First-principles data

DFT (PBE) predicts that YNbN2Se [P-6m2] (remark: doubtful) has an electronic DOS in a window of about ±0.4 eV centered on the Fermi energy of 0.108 states/eV per atom.

DFT (PBEsol) predicts that Cs$_{2}$CdPbBr$_{3}$Cl$_{3}$ [R3m, #160] (1/1 superlattice) (remark: doubtful) has an average electron effective mass of 0.29 m_e.

PET-MAD-S 1.6 (machine-learned potential) predicts that Y3Ge2F [P-4m2] has a bulk modulus B$_{0}$ of 68 GPa.

DFT (LDA) gives NaCl-type aluminum phosphide a V/N of 15.6 Å³ per atom.

revPBE predicts that MnCoPt$_{3}$Ni$_{3}$ [Pmmm, #47] (2/2 superlattice) has a total magnetic moment per atom of 1.06 μ_B/atom.

DFT (PBE) predicts that TiTaC [Cmmm, #65] has a heat of formation of -0.64 eV/atom.

DFT (PBEsol) gives ordered NiSb$_{0.25}$P$_{0.25}$As$_{0.5}$ [Pmm2, #25] (2/2 superlattice) a calculated density of 7.855 g/cm3, a nearest-neighbor distance averaged over all atoms of 2.380 Å, a lattice parameter a of 3.612 Å, a lattice parameter b of 4.982 Å, a c-axis lattice parameter of 12.63 Å and an average distance from P to its 6 nearest neighbors of 2.348 Å.

DFT (r2SCAN) gives a sheet of InPN2 an electronic DOS in a window of about ±0.2 eV centered on the Fermi energy of 0.201 states/eV per atom.

SevenNet-0 (machine-learned potential) gives SnPbGeSi [P-4m2, #115] (2/2 superlattice) a Hill-averaged shear modulus G$_{H}$ of 13.44 GPa, a VRH-averaged elastic modulus E of 37.05 GPa, a second-order elastic constant C$_{11}$ of 68.02 GPa, a second-order elastic constant C$_{12}$ of 39.08 GPa, a second-order elastic constant C$_{13}$ of 43.37 GPa and a second-order elastic constant C$_{33}$ of 68.29 GPa.

DFT (r2SCAN) predicts that ordered K$_{2}$AgAs$_{0.5}$P$_{0.5}$ [C2/m, #12] (2/2 superlattice) has a heat of formation of -0.47 eV/atom.

HSE06@PBE gives a two-dimensional (2D) nanosheet of Sb$_{2}$Se$_{2}$Te (remark: doubtful) an ionization potential of 5.03 eV.

HSE06@PBE predicts that Cs$_{2}$PtC$_{2}$ [P-3m1, #164] has a calculated energy band gap of 2.04 eV.

DFT (PBEsol) predicts that ScBN$_{2}$ [P3m1, #156] has a calculated energy band gap of 1.91 eV.

MS2 gives NaAgTe [P4/nmm, #129] an average electron effective mass of 0.11 m_e.

rev-vdW-DF2 predicts that ordered SnS$_{0.25}$Se$_{0.5}$Te$_{0.25}$ [Pm, #6] has a V/N of 28.3 Å³ per atom.

DFT (r2SCAN) predicts that PdAuCu2Sn4 [P2/m] (1 + 1 superlattice) has an electronic DOS in a window of about ±0.4 eV centered on the Fermi energy of 0.360 states/eV per atom.

r2SCAN+D3(BJ) gives hafnium tetrachloride [P2/c, #13] an average electron effective mass of 2.54 m_e.

DFT (PBEsol) gives LiAgF [P2/m, #10] (1/1 superlattice) a V/N of 13.0 Å³ per atom.

BLYP+D3(BJ) gives a two-dimensional (2D) nanosheet of ordered InSe$_{0.5}$S$_{0.5}$ (two monolayers stacked with a 180° twist, sulfur above selenium) a bilayer E$_{bind}$ per unit area of 0.357 J m⁻².

PET-OMat-S (machine-learned potential) predicts that MnP-type palladium monogermanide has a heat of formation of -0.45 eV/atom.

DFT (PBEsol) predicts that Ag$_{2}$CuAuPd$_{2}$Sn$_{2}$ [Pm, #6] (1/1 superlattice) has a heat of formation of -0.21 eV/atom.

DFT (LDA) gives a sheet of WSSe (two layers, parallel, S over W) a calculated energy band gap of 1.04 eV.

r2SCAN+rVV10 predicts that a two-dimensional (2D) nanosheet of boron nitride (bilayer, 0° twist, N atop B) (remark: doubtful) has an ionization potential of 5.97 eV.

r2SCAN+rVV10 predicts that a two-dimensional (2D) nanosheet of indium monoselenide (parallel-stacked bilayer with Se in the hollow position) has an ionization potential of 5.93 eV.

HSE06@PBE predicts that Cd$_{2}$ZnS$_{2}$Te [Imm2, #44] has a calculated energy band gap of 1.20 eV.

revPBE+D3(BJ) gives SrNaIn$_{2}$ [Fm-3m, #225] (remark: doubtful: it includes the strain energy of another functional's geometry) a heat of formation of -0.27 eV/atom.

DFT (PBE) gives calcium hydride [Fm-3m, #225] a longitudinal acoustic velocity (polycrystalline average) of 7.050 km/s, a shear sound speed (polycrystalline) of 4.314 km/s and a Debye characteristic temperature from elastic data of 595.9 K.

DFT (LDA) gives a sheet of BiSbSe2Te (two layers, parallel, Se over Bi) an ionization potential of 5.40 eV.

DFT (PBEsol) gives GaAlSiO [P3m1, #156] an electronic DOS in a window of about ±0.4 eV centered on the Fermi energy of 0.362 states/eV per atom.

DFT (PBE) gives ordered TaNbCTe$_{0.5}$S$_{0.5}$ [Pmm2, #25] (3/3 superlattice) a V/N of 14.9 Å³ per atom.

DFT (PBEsol) predicts that ordered MgS$_{0.5}$Te$_{0.25}$Se$_{0.25}$ [R3m, #160] (1/1 superlattice) has a directionally averaged hole effective mass (harmonic mean) of 0.458 m_e.

DFT (r2SCAN) gives RuCo$_{4}$ [C2/m, #12] an electronic DOS in a window of about ±0.4 eV centered on the Fermi energy of 0.868 states/eV per atom, a spin polarisation near the Fermi level of -36.68 % and a highest spin magnetic moment among all atomic sites of 1.937 Bohr magnetons.